the gas-phase reaction AlF2I → AlF2 + I was studied in CCSD(T)//PBE0-D3(BJ) (remark: not checked against measurements), where its reaction enthalpy at 298 K equals 336.8 kJ/mol.